Simulation summary

## bare Al(111) surface, ordered monolayer of the carboxylic acid C19H38O2 (R-COOH → RCOO* + ½ H2, R = octadecyl), molecular coverage 4.84 nm⁻², 1 per periodic cell
rev-vdW-DF2 results
remark: not checked against measurements
work function of the bare surface: 4.32 eV

## bare Ir(111) surface, ordered monolayer of the phosphonic acid C7H9O3P (R-PO(OH)2 → RPO3H* + ½ H2, R = benzyl), molecular coverage 5.24 nm⁻², 2 per periodic cell
rev-vdW-DF2 results
remark: not checked against measurements
work function of the bare surface: 5.78 eV

## clean NiAl(110) surface, ordered monolayer of the thiol C12H23F3S (R-SH → RS* + ½ H2, R = 12,12,12-trifluorododecyl), molecular coverage 4.33 nm⁻², 1 per periodic cell
optB88-vdW on rev-vdW-DF2 geometries results
remark: not checked against measurements; noisy by about 0.05 eV
work function of the bare surface: 4.92 eV

## bare RuO2(110), ordered monolayer of the sulfonic acid C6H6O3S (R-SO3H → RSO3* + H*, R = phenyl, H* on a surface anion), 3.4 molecules per nm², 2 per cell
optB88-vdW on rev-vdW-DF2 geometries results
remark: not checked against measurements; r2SCAN+rVV10's magnetism here may be an artefact; noisy by about 0.05 eV
work function of the bare surface: 5.75 eV